DFT results

TiO2-II [Pbcn], +1.6% uniaxial strain along [001] by PBEsol => orientationally averaged effective hole mass (harmonic average) 1.030 m_0, ΔE vs. the undeformed cell 2.036 meV/atom, uniaxial stress (tension positive) 4.237 GPa [expt.: unstrained TiO2 (anatase, I41/amd): hole mass = 0.8 m_e]
B6N5P [Cm], under biaxial strain of -1% in the (010) plane by PBEsol => orientationally averaged effective hole mass (harmonic average) 0.334 m_0, ΔE vs. the undeformed cell 3.799 meV/atom, average in-plane normal stress (+ tensile, − compressive) -8.766 GPa
CsBe2BO3F2 [R32] by AM05 (remark: doubtful) => orientationally averaged effective hole mass (harmonic average) 2.557 m_0
CsCl-type caesium bromide [Pm-3m], P = 3 GPa by SCAN => orientationally averaged effective hole mass (harmonic average) 0.971 m_0
SnSiO4 [C2/m], +1% biaxial strain in the (100) plane by PBEsol (remark: doubtful) => orientationally averaged effective hole mass (harmonic average) 3.326 m_0
KLiNb2O6 [R3] by PBEsol => orientationally averaged effective hole mass (harmonic average) 1.669 m_0
ScZnInO4 [R3m] by PBE+U => orientationally averaged effective hole mass (harmonic average) 0.729 m_0
alpha-V2O5 [Pmmn] by r²SCAN => orientationally averaged effective hole mass (harmonic average) 2.533 m_0